First-principles data

Cu2GaScSe4 in I-4 by PBEsol → mean atomic volume 23 A^3/atom
ordered Ge0.5Si0.5O2 in C2221, under biaxial strain of +3% in the (001) plane, other dimensions fixed by PBEsol → elastic strain energy 3.828 meV per atom, ⟨σ∥⟩ (tension positive) 1.486 GPa
SrAgSeH in P4/nmm, lattice fixed to that of SrAgSeF by PBE → average nearest-neighbor distance ⟨dNN⟩ 2.670 Å, H-site bond length averaged over the 4 nearest neighbours 2.528 Å
Li2Mg4CoAu in R-3m, [0001] axis strained uniaxially by -1.2% by PBE → average DOS within approximately ±0.2 eV of the Fermi level 0.529 states/eV per atom
SrFe2HfO6 in P4/mmm by r²SCAN+rVV10 → average DOS within approximately ±0.2 eV of the Fermi level 0.459 states/eV per atom, spin polarization near the Fermi level -58.07 %, max. atomic spin moment ms 3.017 Bohr magnetons
CePdGa6 in P4/mmm, -2% biaxial strain in the (100) plane by PBEsol → mean atomic volume 18 A^3/atom
LuNi2Si2 in I4/mmm, -2% isotropic strain within the (001) plane by PET-MAD-S 1.6 (machine-learned potential) → elastic strain energy 7.162 meV per atom, ⟨σ∥⟩ (tension positive) -4.148 GPa
PbZrO3 in P4mm, under biaxial strain of +2% in the (001) plane, other dimensions fixed by PBEsol → electron band mass 0.35 m_e
Al3B3N5P in Cm by PET-MAD-S 1.6 (machine-learned potential) (remark: without LO-TO splitting) → highest Γ-point phonon frequency 1227 cm^-1
wurtzite ZnO by PBEsol → a 3.232 Å, cell length c 5.217 Å, density ρ 5.727 g/cm3, average nearest-neighbor distance ⟨dNN⟩ 1.970 Å [measured: a = 3.249, c = 5.207 Å (wurtzite, 300 K), density 5.66 g/cm³ (zincite, 293 K)]
KScNb2O6 in P4/mmm, at 10 GPa by PBE → relative volume variation -4.889 %
ordered Hf0.25Zr0.75O2 in I-42m, at 6 GPa by r2SCAN (remark: without LO-TO splitting) → highest Γ-point phonon frequency 720 cm^-1